Within rev-vdW-DF2, the reaction CNH2* → NH2* + C* on Mo(321) is found to have a C-N distance in the transition state (breaking bond) of 2.05 Å, a magnitude of the transition state's imaginary frequency (rigid slab) of 391 cm-1, a net Bader charge on the adsorbate in the transition state of -1.29 e and a zero-point correction to the forward barrier of -0.09 eV.

the gas-phase dissociative electron attachment e⁻ + Rh(hfac)(cod) → Rh(cod) + hfac⁻ (cod: 1,5-cyclooctadiene, hfac: hexafluoroacetylacetonato) was studied in r2SCAN-D4//ωB97X-D3(BJ) (remark: not checked against measurements), where its thermochemical threshold energy at 0 K equals 0.82 eV.

Within CCSD(T)//ωB97X-D3(BJ), the gas-phase dissociation BMeF → BF + CH3 (remark: not checked against measurements) is found to have a bond dissociation energy at 0 K of 1.98 eV.

Within r2SCAN+rVV10, the reaction BH3(g) → BH2* + H* (dissociative adsorption) at the two atoms of one dimer (bare Si and bare Si) on adsorbate-free Si(001)-(2×1) with one Ga atom immediately below the reaction site (periodic surface cell, 2.36 nm²) (remark: this method missed its lab check on barriers) is found to have an activation barrier (from the adsorbed state) of 0.11 eV, a transition-state energy (relative to the separated reactants) of -2.09 eV and a reverse barrier of 0.02 eV.

A Fe atom occupying a Ti lattice site (Fe_Ti) in anatase TiO2 was studied in hybrid DFT (HSE06) (remark: a charge may not be stable; this method missed its lab check on levels), where its zero phonon line (electron capture at charge 0) equals 2.59 eV, its relaxation energy (electron capture at charge 0) equals 1.18 eV, its mean phonon energy (electron capture at charge 0) equals 79 meV, its lower bound on the Huang Rhys factor (electron capture at charge 0) equals 14.9, its classical barrier to nonradiative capture (electron capture at charge 0) equals 0.42 eV and its emission peak if radiative (electron capture at charge 0) equals 1.41 eV.

S on O's site in InGaZnO4 (space group P2/m) (Ga and Zn ordered in rows, charge +3, spin 1/2, on the O site with 3 In and 1 Zn at a mean 2.12 Å, about C1 symmetry, nucleus: In with 6 O at 2.14 to 2.23 Å, 4.22 Å from the atom with the most spin) was studied in PBEsol on HSE06 geometries (remark: this charge is never the stable one), where its quadrupole coupling eQVzz/h of ¹¹⁵In equals 177 MHz and its net spin on the atom (in its Voronoi cell) equals 0.010 electrons.

a 180° domain wall on the (100) plane of Pca2_1 Hf0.5Zr0.5O2 (with the tetragonal pattern reversed and the polar layers in register, cations ordered in planes that alternate along c, at +2% biaxial strain across the polar axis) was studied in DFT (r2SCAN) (remark: not checked against measurements), where its wall energy equals 361.3 mJ/m², its barrier for the whole wall to move one step (with oxygen crossing the cation plane) equals 28.3 mJ/m² and its change in polarization across the wall (with oxygen crossing the cation plane) equals 145.3 μC/cm².

an isolated neutral Ca–Kr atom pair (energetically most favorable electronic state identified) was studied in scalar-relativistic r2SCAN, where its highest occupied orbital energy (3.25 Å apart) equals -3.51 eV, its highest occupied orbital energy (3.5 Å apart) equals -3.60 eV, its highest occupied orbital energy (3.75 Å apart) equals -3.67 eV and its highest occupied orbital energy (4 Å apart) equals -3.73 eV.

the gas-phase reaction TeH(NEtMe) → Te + HNEtMe was studied in ωB97M-V//PBE0-D3(BJ) (remark: not checked against measurements; spin-orbit coupling is treated only roughly), where its reaction enthalpy at 298 K equals 46.1 kJ/mol, its Gibbs energy of reaction at 298 K and 1 bar equals 9 kJ/mol, its Gibbs energy of reaction at 500 K and 1 bar equals -17 kJ/mol and its Gibbs energy of reaction at 700 K and 1 bar equals -41 kJ/mol.

Within r2SCAN+rVV10//rev-vdW-DF2, CCHCH2CCCHCHC* dissociation into CHCHCCCH2CHC* and C* on Ir(111) (remark: not checked against measurements) is found to have a reaction energy (each species adsorbed separately) of 0.10 eV.

Within r2SCAN-D4//ωB97X-D3(BJ), an intermediate of the gas-phase ligand exchange Pt(MeCp)(CH3)3 + Al(CH3)3 → Pt(CH3)4 + Al(MeCp)(CH3)2 (singlet, with both the old and the new bonds) (remark: not checked against measurements) is found to have an enthalpy at 298 K relative to the separated reactants of -31.9 kJ/mol.

W2As3 (space group C2/m, No. 12) (r2SCAN-relaxed structure, b < c < a) was studied in LAK, where its mean Fermi velocity equals 3.65 ×10⁵ m/s.

LuIrSi (space group Pnma, No. 62) (DFT-r2SCAN optimised structure, b0 < a0 < c0) was studied in LAK, where its ballistic conductance per area (across the (001) plane) equals 0.216 ×10¹⁵ S/m², its ballistic conductance per area (across the (100) plane) equals 0.170 ×10¹⁵ S/m², its ballistic conductance per area (across the (010) plane) equals 0.252 ×10¹⁵ S/m², its ballistic conductance per area (across the (110) plane) equals 0.233 ×10¹⁵ S/m², its ballistic conductance per area (across the (101) plane) equals 0.205 ×10¹⁵ S/m² and its ballistic conductance per area (across the (011) plane) equals 0.259 ×10¹⁵ S/m².

neutral Si–O bond hydrolysis in Si(OH)3–OSiH3 (SiO2 cluster model) in water (2 additional explicit water molecules, pure water, associative mechanism) was studied in PBE0-D3(BJ)/SMD//B3LYP-D4 (remark: this method missed its lab check), where its Gibbs energy barrier at 25 °C (largest rise from the reactants or any minimum reached first) equals 88.5 kJ/mol and its log10 of the Eyring rate per bond in s⁻¹ (25 °C, in pure water) equals -2.7.

Within PBEsol ΔSCF on r2SCAN+rVV10 geometries, an O atom (bonded to 3 Pt of the surface) of the adsorbed product of the step MoO2Cl2 → MoOCl2* + O* on bare (111)-oriented platinum surface (surface concentration Γ = 0.94 nm⁻²) (remark: its lab check passed, but had no case like this; the program warned about the relaxation's electronic state; the product may have lower forms) is found to have a core-level O 1s binding energy (from the Fermi level, calibrated to one measured line) of 530.26 eV.

Within HSE06-D3(BJ)//r2SCAN+rVV10, the reaction Al(CH3)3(g) + H* → Al(CH3)2* + CH4(g) (exchange with a surface group; the two bonds swap partners) at a surface C atom at a step's edge on step-and-terrace 4H-SiC(0001) surface, H-covered, with a step height of one bilayer (periodic surface cell, 2.62 nm²) (remark: not checked against measurements) is found to have an adsorption energy before reaction (negative if bound) of -0.61 eV, a reaction energy (from the separated reactants to the separated products) of -0.82 eV, a reaction energy (from the separated reactants to the adsorbed products, before desorption) of -0.97 eV and a desorption energy of the gaseous product of 0.15 eV.